Simulation summary

| formula | space group | method | result |
|---|---|---|---|
| AgSb₂Te₄ | No. 166 | r²SCAN+rVV10 | exfoliation energy (E_exf) 22.5 meV/Å^2; energy per atom required to isolate a layer from the bulk 50 meV per atom; monolayer density of states at the Fermi level 0.44 per eV per atom; monolayer work function 4.90 eV; layer thickness between outermost atomic planes 10.55 Å |
| ZrS₂ | No. 194 | r²SCAN+rVV10 | exfoliation energy (E_exf) 11.3 meV/Å^2; energy per atom required to isolate a layer from the bulk 44 meV per atom; exfoliation energy relative to a lower-energy bulk stacking 16.8 meV/Å^2; monolayer IP 6.79 eV |
| HfGeTe | No. 129 | r²SCAN+rVV10 | exfoliation energy (E_exf) 27.2 meV/Å^2; energy per atom required to isolate a layer from the bulk 63 meV per atom; monolayer density of states at the Fermi level 0.22 per eV per atom; monolayer work function 4.72 eV; layer thickness between outermost atomic planes 6.95 Å |
| TiSe₂ | No. 166 | r²SCAN+rVV10 | exfoliation energy (E_exf) 19.0 meV/Å^2; energy per atom required to isolate a layer from the bulk 69 meV per atom; exfoliation energy relative to a lower-energy bulk stacking 21.8 meV/Å^2; monolayer density of states at the Fermi level 0.21 per eV per atom; valence–conduction band overlap in the monolayer 0.24 eV |
| NiTa₂Se₇ | No. 12 | r²SCAN+rVV10 | exfoliation energy (E_exf) 23.3 meV/Å^2; energy per atom required to isolate a layer from the bulk 76 meV per atom; monolayer density of states at the Fermi level 0.13 per eV per atom; valence–conduction band overlap in the monolayer 0.13 eV; monolayer work function 5.17 eV |
| PbI₂ | No. 186 | r²SCAN+rVV10 | exfoliation energy (E_exf) 11.4 meV/Å^2; energy per atom required to isolate a layer from the bulk 68 meV per atom; monolayer IP 6.62 eV |
| Bi₄O₄I₃Cl | No. 38 | r²SCAN+rVV10 | exfoliation energy (E_exf) 15.8 meV/Å^2; energy per atom required to isolate a layer from the bulk 41 meV per atom; ΔV_vac across the monolayer 0.12 eV |
| CuTa4S8 | P-1 | r²SCAN+rVV10 | exfoliation energy (E_exf) 25.2 meV/Å^2; energy per atom required to isolate a layer from the bulk 37 meV per atom; monolayer density of states at the Fermi level 0.40 per eV per atom; monolayer work function 6.00 eV; layer thickness between outermost atomic planes 9.60 Å |